Simulation summary

Formula	Space group	experimental value	Functional	Result
CuRb3F5	#71	-	r²SCAN	ρ 4.19 g/cm^3; formation energy ΔE_cp relative to the most competing phases 49 meV atom⁻¹; cohesive energy 3.74 eV/atom
Fe8Co3O16	#10	-	r2SCAN+U	ρ 5.03 g/cm^3
TcWNa2O6	#2	-	r²SCAN	ρ 5.71 g/cm^3; formation energy ΔE_cp relative to the most competing phases 80 meV atom⁻¹; cohesive energy 5.40 eV/atom
Y3Ni2	Cmmm	Y3Ni2 (P41212): density = 5.52 g/cm³ (X-ray density, X-ray diffraction)	r²SCAN	ρ 5.57 g/cm^3; formation energy ΔE_cp relative to the most competing phases 32 meV atom⁻¹; cohesive energy 4.61 eV/atom; N(E_F) 0.82 per eV per atom
AlRbAsH	#156	-	r²SCAN	ρ 3.40 g/cm^3; formation energy ΔE_cp relative to the most competing phases -38 meV atom⁻¹; cohesive energy 2.97 eV/atom
AuTlS2	#74	-	r²SCAN	ρ 8.36 g/cm^3; formation energy ΔE_cp relative to the most competing phases 60 meV atom⁻¹; cohesive energy 3.06 eV/atom
Be3Ti4Si3	#11	-	r²SCAN	ρ 3.85 g/cm^3; formation energy ΔE_cp relative to the most competing phases 59 meV atom⁻¹; cohesive energy 4.97 eV/atom; N(E_F) 0.43 per eV per atom
VOsO4	#109	-	r²SCAN	ρ 8.28 g/cm^3; formation energy ΔE_cp relative to the most competing phases -16 meV atom⁻¹; cohesive energy 5.89 eV/atom
SiO2	P3121	SiO2 (amorphous, silica glass): cohesive energy = 6.42 eV per atom (mean atomisation enthalpy); SiO2 (hexagonal): density = 2650 kg/m³ (298 K)	r²SCAN	ρ 2.02 g/cm^3; formation energy ΔE_cp relative to the most competing phases 14 meV atom⁻¹; cohesive energy 6.46 eV/atom
AgCuCs2C4	#139	-	r²SCAN	ρ 3.43 g/cm^3; formation energy ΔE_cp relative to the most competing phases 322 meV atom⁻¹; cohesive energy 4.55 eV/atom
SnCu2Br6	#148	-	vdW-DF3-opt2	ρ 4.96 g/cm^3; formation energy ΔE_cp relative to the most competing phases 12 meV atom⁻¹
PtMn2	#62	-	r²SCAN	ρ 11.51 g/cm^3; formation energy ΔE_cp relative to the most competing phases 3 meV atom⁻¹; cohesive energy 4.61 eV/atom; N(E_F) 0.38 per eV per atom
RbOH·2H2O	I4mm	-	GGA-PBEsol	ρ 2.67 g/cm^3
Ga3Ru	#136	-	r²SCAN	ρ 7.34 g/cm^3; formation energy ΔE_cp relative to the most competing phases -69 meV atom⁻¹; cohesive energy 4.10 eV/atom
CuPt2Mg	#225	-	GGA-PBE	ρ 13.48 g/cm^3; formation energy ΔE_cp relative to the most competing phases 35 meV atom⁻¹; cohesive energy 4.51 eV/atom; N(E_F) 0.21 per eV per atom
lithium tetrafluoroaurate	#124	-	r²SCAN	ρ 4.93 g/cm^3; formation energy ΔE_cp relative to the most competing phases 111 meV atom⁻¹; cohesive energy 3.22 eV/atom
BiGeTaO6	#113	-	r2SCAN+rVV10	ρ 8.44 g/cm^3; formation energy ΔE_cp relative to the most competing phases 147 meV atom⁻¹; cohesive energy 5.70 eV/atom
TiEu2BaO5	#71	-	r²SCAN	ρ 7.11 g/cm^3; formation energy ΔE_cp relative to the most competing phases 1 meV atom⁻¹; cohesive energy 6.07 eV/atom; N(E_F) 0.17 per eV per atom
GaGdCl	#164	-	r2SCAN+rVV10	ρ 5.96 g/cm^3; formation energy ΔE_cp relative to the most competing phases -2 meV atom⁻¹; cohesive energy 4.49 eV/atom; N(E_F) 0.08 per eV per atom
K2CdN12	#121	-	r²SCAN	ρ 1.32 g/cm^3; formation energy ΔE_cp relative to the most competing phases 286 meV atom⁻¹; cohesive energy 3.84 eV/atom
ferric orthophosphate	#220	FePO4 (α, P3121): density = 3.05 g/cm³	r2SCAN+U	ρ 2.52 g/cm^3; formation energy ΔE_cp relative to the most competing phases 35 meV atom⁻¹
PtBaSb	#194	-	r2SCAN+rVV10	ρ 8.56 g/cm^3; formation energy ΔE_cp relative to the most competing phases 7 meV atom⁻¹; cohesive energy 4.78 eV/atom; N(E_F) 0.90 per eV per atom
caesium hexafluorobismuthate	#63	-	GGA-PBE	ρ 2.57 g/cm^3; formation energy ΔE_cp relative to the most competing phases 16 meV atom⁻¹; cohesive energy 3.49 eV/atom
BaZn5	Cmcm	-	r²SCAN	ρ 6.54 g/cm^3; formation energy ΔE_cp relative to the most competing phases -40 meV atom⁻¹; cohesive energy 1.83 eV/atom; N(E_F) 0.37 per eV per atom